First-principles data

Q: What does r²SCAN+rVV10 give for a surface O atom (bonded to 2 Al, and to Si of the adsorbate; 0.1 Å above the adsorbate-free surface's top heavy atom) beside the adsorbed product of the step O-H* + SiH2I2 → O-SiH2I* + HI on hydroxylated (0001) surface of α-Al2O3 with a bridging OH density of 15.3 nm⁻² (coverage = 0.73/nm2) (remark: the product may have lower forms)?
A: The shortest O–Al bond is 1.84 Å, the d_max(O–Al) is 2.00 Å and the O–Si(ads) bond length is 1.62 Å.